Simulation summary

Within r2SCAN, Ta₂Ba₄S₉ [Imm2, #44] is found to have an E_f of -1.87 eV per atom.
NbGeSb [I4/mmm, #139] was studied in r2SCAN, where its E_f equals -0.20 eV per atom.
Within PBEsol, Ta48Ge15Sb [P1] is found to have an E_f of -0.30 eV per atom.
Bi₃AcK₃RbS₈ [R32, #155] was studied in r2SCAN+rVV10, where its E_f equals -1.25 eV per atom.
Sc₄N₃H₃ [C2/m, #12] was studied in r2SCAN, where its E_f equals -1.38 eV per atom.
GdAs₂₃Te₁₂Se₂₄ [Cm, #8] was studied in r2SCAN+rVV10, where its E_f equals -0.16 eV per atom.
Within r2SCAN, RuO2 [Pa-3] is found to have an E_f of -1.12 eV per atom. When RuO2 (tetragonal, P42/mnm) is measured, the formation enthalpy is -305 kJ/mol, or -1.054 eV/atom (298 K).
W₂ScAuO₈ [C2/c, #15] was studied in r2SCAN, where its E_f equals -2.31 eV per atom.
Within r2SCAN, Co2GaGe2 [P-3m1] is found to have an E_f of -0.07 eV per atom.
Al4Sb3As [I-42m] was studied in r2SCAN+rVV10, where its E_f equals -0.31 eV per atom.
Within r2SCAN+rVV10, BiZnInOF6 [P21/c] is found to have an E_f of -2.49 eV per atom.
Sn₃S₂O₂₄Se₄ [P3̄, #147] was studied in r2SCAN+rVV10, where its E_f equals -1.12 eV per atom.
CuLaSb₂ [I4/mmm, #139] was studied in r2SCAN, where its E_f equals -0.82 eV per atom.
Within r2SCAN, Al₃Ca [Cmcm, #63] (spin-unpolarized) is found to have an E_f of -0.24 eV per atom.
SnCuNi₄CsS₂ [P4/mmm, #123] was studied in r2SCAN+rVV10, where its E_f equals -0.50 eV per atom.
Hg₂CaF₆ [P6̄2m, #189] was studied in r2SCAN+rVV10, where its E_f equals -2.54 eV per atom.